DFT results

Calculations on a surface Ga atom (bonded to 4 O, and to O of the adsorbate; 2.7 Å below the adsorbate-free surface's top heavy atom) beside the adsorbed product of the step O-MoO2Cl* + H2O → O-MoO2(OH)* + HCl (earlier: MoO2Cl2 binds at O-H and loses Cl as HCl) on a-InGaZnO4 (6.9 OH/nm²) (surface coverage 0.86 nm⁻²) with PBEsol ΔSCF on r²SCAN+rVV10 geometries (remark: its lab check passed, but had no case like this; one small patch, and a learned potential made the glass; the surface is metastable, as it has a lower form; its calibration, in a metal, may not carry over; the product may have lower forms) yield a core-level Ga 2p3/2 binding energy (from the vacuum level of the adsorbate-free surface, calibrated to one measured line) of 1121.89 eV.